Within HSE06, a tantalum substitutional on cadmium (Ta(Cd)) in ordered Mg0.75Cd0.25Te (space group P-43m, No. 215) (an ordered alloy) (remark: a charge may not be stable) is found to have a max. stable charge state q of 3 e.
Within harmonic transition-state theory on optB88-vdW//rev-vdW-DF2, cleavage of hydrogen from surface-bound COOH, with CO2 and H both staying adsorbed, on Ni2Al3(10-11) terminated by aluminum (remark: the same calculation in rev-vdW-DF2 missed its lab check on barriers) is found to have a lg(k_fwd/s⁻¹) at 200 °C of 4.2, a lg(k_fwd/s⁻¹) at 300 °C of 5.7, a lg(k_fwd/s⁻¹) at 400 °C of 6.7 and a log10 of the reverse rate constant in s⁻¹ at 300 °C, per site at unit coverages of -3.4.